Simulation summary

Q: What does r2SCAN ΔSCF on r2SCAN+rVV10 geometries give for an N atom (in C4H14HfN3; bonded to 2 C and Hf; one of 2 alike) of the adsorbed product of the step O-Hf(C5H5)(NMe2)2* + NH3 → O-Hf(NH2)(NMe2)2* + CpH (earlier: HfCp(NMe2)3 binds at O-H and loses NMe2 as HNMe2) on (101)-oriented α-cristobalite SiO$_2$ with a single-silanol surface concentration of 4.9 × 10¹⁴ cm⁻² (surface coverage 0.61 nm⁻²) (remark: its lab check passed, but had no case like this; the product may have lower forms)?
A: The binding energy E$_b$ of the nitrogen 1s level with respect to the vacuum level of the surface without adsorbates (calibrated to one measured line) is 403.03 eV.

Q: What does PBEsol ΔSCF on r2SCAN+rVV10 geometries give for an N atom (in C2H9N2Si; bonded to 2 H and Si) of the adsorbed product of the step N-SiH(NMe2)2* + NH3 → N-SiH(NH2)(NMe2)* + HNMe2 (earlier: SiH(NMe2)3 binds at N-H and loses NMe2 as HNMe2) on β-Si3N4(0001) with 6.0 NH2 and 6.0 NH per nm² (coverage 0.67 per nm²) (remark: its lab check passed, but had no case like this; the product may have lower forms)?
A: The binding energy E$_b$ of the nitrogen 1s level with respect to the vacuum level of the surface without adsorbates (calibrated to one measured line) is 402.74 eV and the N 1s core-level shift with respect to the substrate line is 2.19 eV.